Calculated properties

When Au3MnMg2Sb3 [I-4m2] is calculated with r²SCAN+DMFT at 600 K with a fixed double counting, paramagnetic, with an assumed rate for phonons (remark: sensitive to the assumed scattering), the Seebeck coefficient at 600 K by DMFT is 73 μV/K.